Calculated properties

r2SCAN+rVV10 gives the reaction O-H* + HfI4 → O-HfI3* + HI on hydroxylated ZrO<sub>2</sub>(-111) in the monoclinic phase, with 4.5 bridging OH/nm² (1.33 nm² supercell) (remark: this method missed its lab check on barriers; a lower path may exist; includes a rearrangement of the surface; other bonds change too) an energy barrier with respect to the adsorbed state of 1.22 eV.

r2SCAN-D4/SMD//B3LYP-D4 predicts that the aqueous cleavage of the Si-N bond of Si(SiH3)(NH2)2-NHSiH3 (a cluster model of silicon-rich nitride) by HF (microsolvated by 3 extra waters, 1 mol/L etchant, associative route) (remark: this method missed its lab check) has a ΔG of the reactant complex vs. separated reactants (25 °C) of 1.4 kJ mol⁻¹, a Gibbs free energy of the first intermediate (adduct) relative to the separated reactants at 25 °C of -49.1 kJ mol⁻¹, a ΔG(separated reactants → adduct Int2) at 25 °C of -11.3 kJ mol⁻¹, a Gibbs free energy of TS3 (Si-O bond formation) relative to the separated reactants at 25 °C of 16.1 kJ mol⁻¹, a free energy of adduct intermediate IM3 with respect to the isolated reactants at 25 °C of -50.5 kJ mol⁻¹ and a G(INT4, adduct) − G(separated reactants) at 25 °C of -22.5 kJ mol⁻¹.

DFT (r2SCAN) gives a defect pair of a substitutional In atom and an interstitial H atom (In<sub>Ge</sub>–H<sub>i</sub>) in germanium (at the measured lattice, charge 0, Cs symmetry, local vibrational mode: the highest of 3, mainly a stretch of Ge-H) (remark: the cell may be too small; rough, as the stretch pulls hard on its neighbours) a mode frequency (harmonic) of 2071 cm^-1, an ω<sub>harm</sub> (64-site cell, 1 k-point) of 2053 cm^-1 and a harmonic wavenumber with deuterium substituted for the hydrogen atom of the defect of 1470 cm^-1.

r2SCAN with a full core hole predicts that an O atom (neighbours Zn at 1.93 Å (which has 4 O), Zn at 2.02 Å (4 O), In at 2.06 Å (5 O)) in a-InGaZnO (In:Ga:Zn = 4:2:3) (sample 1, generated by quenching, no defect introduced, smeared by 1 eV, energy axis anchored to the peak position measured for ZnO) (remark: such values missed their lab check; a learned potential made the glass) has an O K-edge onset energy (σ = 0.25 Mb) of 531.11 eV, an E<sub>centroid</sub> (O K-edge XAS, 528–548 eV) of 538.44 eV, a X-ray absorption peak energy E<sub>p</sub> (O K edge, 1st of 3 peaks) of 534.3 eV, an O K-edge XAS peak position (peak 2 of 3) of 541.1 eV and an O K-edge absorption peak energy (3rd of 3 peaks) of 546.5 eV.